Simulation summary

compound & theory & remark & ΔE$_{el}$ for the reaction [eV] & ΔG at 200 °C with each gas at 1 bar [eV] & ΔG at 300 °C with each gas at 1 bar [eV] & ΔG at 400 °C with each gas at 1 bar [eV] \\
\hline
the reaction RhCl(PF3)2(g) + 1/4 CH3OH(g) + 1/8 O2(g) → Rh(s) + 2 PF3(g) + 1/4 CO2(g) + HCl(g) & RPBE//rev-vdW-DF2 & this method missed its lab check, putting depositions too far uphill & -0.32 & -1.74 & -2.00 & -2.24 \\
reaction MoOF4(g) + 5/2 SiH(CH3)3(g) → Mo(s) + 2 SiF(CH3)3(g) + 1/2 SiF4(g) + CO(g) + 5/2 H2(g) + 1/2 CH4(g) & RPBE//rev-vdW-DF2 & this method missed its lab check, putting depositions too far uphill & -1.31 & -3.31 & -3.66 & -4.01 \\
the reaction RuOF4(g) + 2 CH3CH2OH(g) → Ru(s) + 2 CH3CHO(g) + 1/2 O2(g) + 4 HF(g) & rev-vdW-DF2 & this method missed its lab check, putting depositions too far uphill & -0.54 & -3.21 & -3.70 & -4.20 \\